First-principles data

1. trigonal CuAl5 [#164], germanium dopant on an aluminum site (site 3 of 3), 1 in 20: r2SCAN ΔE_sub 0.6 eV
2. hexagonal WRuB4 [#187]: PET-MAD-S 1.6 (machine-learned potential) bulk modulus K 267 GPa
3. trigonal ZrPt2Se4Te2 [#156], tantalum dopant on a zirconium site, 1 in 4: rVV10 density of electronic states g(E) within roughly 0.4 eV on either side of the Fermi level 0.365 states/eV per atom
4. KHg4Bi2As [P4/mmm]: MGGAC density of electronic states g(E) within roughly 0.4 eV on either side of the Fermi level 0.363 states/eV per atom
5. tetragonal Sn5PbSiO8 [#115], middle pair: r²SCAN+rVV10+SOC (remark: doubtful: it includes the strain energy of another functional's geometry) pair binding energy (negative = bound) 0.048 eV
6. alpha-NaVO3 [C2/c], (110) surface, 13.8 Å film: r2SCAN surface energy 0.3 J/m²
7. Bi3SbS8 [Cm]: MACE-MPA-0 (machine-learned potential) (remark: doubtful: it includes the strain energy of another functional's geometry) formation enthalpy -0.2 eV per atom
8. hexagonal CoNi2InSb [#187]: r2SCAN lattice parameter a 4.140 Å, lattice constant c 5.147 Å, D_calc 8.976 g cm⁻³, mean distance to the closest neighbouring atom 2.467 Å, minimum interatomic distance 2.390 Å
9. rhombohedral titanium [#166], (11-20) facet, 7.2 Å film: EAM (force field) surface energy 1.5 J/m² [experimental value: Ti (phase not stated): mean surface energy 1.69 J/m² (at melting point)]
10. LaY3Ag2 [P4/mmm], (110) surface, 7.6 Å film: MACE-MPA-0 (machine-learned potential) surface energy 0.8 J/m²
11. rhombohedral ordered Mg0.2Cd0.8S [#160], (11-20) facet, 8.2 Å film: HSE12s E_vac − E_VBM 6.8 eV
12. rhombohedral BaCaIrGa [#160]: PBEsol density of electronic states g(E) within roughly 0.4 eV on either side of the Fermi level 0.820 states/eV per atom
13. tetragonal Pd9Ni2Au [#123], neutral antisite palladium on the gold sublattice, 48-atom cell: r2SCAN average outward displacement of the defect's nearest neighbors -0.024 Å, maximum host-atom displacement Δr_max 0.051 Å
14. 6R-tantalum disulphide, gold dopant on a tantalum site (site 1 of 2), 1 in 8: rVV10 ΔE_sub 4.3 eV
15. Ba2MgS2I2 [I4/mmm]: TM electron band mass 0.51 m_e
16. Mg5In2Sn2, slab model of the (001) surface, about 12 Å thick (on the ordered crystal's own axes): r2SCAN computed Eg 0.0 eV
17. orthorhombic In6P2AsSb3 [#25], neutral vacant indium site (site 1 of 6), 24-atom cell, from the pure elements: MACE-MPA-0 (machine-learned potential) E_f 3.5 eV
18. monoclinic WAlO4 [#12], molybdenum dopant on an aluminum site, 1 in 8: PBEsol (remark: doubtful: the cells may differ in a second way, such as a distortion that only some of them made, so their differences needn't come from the stated change) ΔE_sub 4.6 eV
19. orthorhombic CrPt5 [#65]: MS-PBEl net magnetic moment μ 0.5 μB/atom
20. hexagonal YAgAl [#187], (11-20) facet, 4.6 Å film: PBEsol (remark: doubtful: the cells may differ in a second way, such as a distortion that only some of them made, so their differences needn't come from the stated change) work function Φ 3.8 eV
21. tetragonal SrCaAg [#107]: PBEsol density of electronic states g(E) within roughly 0.2 eV on either side of the Fermi level 0.863 states/eV per atom, average electron speed at the Fermi level 4.143 10⁵ m/s, arithmetic mean of the Voigt and Reuss shear moduli 13.19 GPa, VRH-averaged elastic modulus E 33.65 GPa, C11 45.54 GPa, C12 16.07 GPa
22. Co3N [P6322], O substituting for N, 1 in 6: PBEsol ΔE_sub 0.0 eV
23. monoclinic Hf4SSe6Te [#8], freestanding sheet, 1 layer: optB88-vdW (remark: doubtful) electron affinity 5.1 eV
24. hexagonal La6AlSb2 [#189], (10-10) facet, 22.0 Å film: HSE06 computed Eg 0.0 eV
25. RbScO2, slab model of the (110) surface, about 10 Å thick (on the ordered crystal's own axes): HISS computed smallest direct gap 4.587 eV
26. Au2ZnAl2 [Pmmn], (010) surface, 4.3 Å film: r2SCAN surface energy 1.0 J/m²
27. Ta2WMoC4 [P3m1], Hf substituting for Ta (site 1 of 2), 1 in 8: optB88-vdW (remark: doubtful: it includes the strain energy of another functional's geometry) ΔE_sub 0.4 eV
28. triclinic Pb6S2Se3Te [#2], neutral vacant lead site (next to 2 S, 3 Se and 1 Te), 36-atom cell, from the pure elements: SevenNet-l3i5 (machine-learned potential) E_f 1.1 eV
29. tetragonal AlHfNbO6 [#102]: LDA computed Eg 2.4 eV
30. MnCo4Ni2 [Cm]: LDA net magnetic moment μ 0.7 μB/atom
31. LiBeAs [P63mc], neutral Be-on-Li antisite, 72-atom cell, from the pure elements: HSE06 (remark: doubtful: it includes the strain energy of another functional's geometry) E_f 3.2 eV
32. tetragonal WCu5PtNi [#107]: r2SCAN (remark: doubtful: it includes the strain energy of another functional's geometry) WPt6Ni–WCu6Ni mixing energy (P4/mmm endmembers as reference) -12.69 meV per atom